AM05 predicts that Sb6WO12 (R-3, No. 148) (remark: doubtful) has an electron band mass of 1.01 m_0. HSEsol predicts that K2LiAs (R3m, No. 160) has an electron band mass of 0.17 m_0. GGA-PBEsol predicts that CaMg2Al2Se6 (P1, No. 1) has an electron band mass of 0.28 m_0. r2SCAN meta-GGA predicts that ordered Ba2GeSe0.5S3.5 (P1, No. 1) (remark: doubtful) has an electron band mass of 0.61 m_0. r2SCAN meta-GGA gives Sr2Li2AsPO8 (Amm2, No. 38) an electron band mass of 0.56 m_0. GGA-PBEsol predicts that scandium aluminate (R-3c, No. 167) has an electron band mass of 2.07 m_0. rev-vdW-DF2 predicts that PbCd3Se2Te2 (Cm, No. 8) has an electron band mass of 0.22 m_0. GGA-PBEsol gives Sr2SF2 (I4/mmm, No. 139) an electron band mass of 0.72 m_0.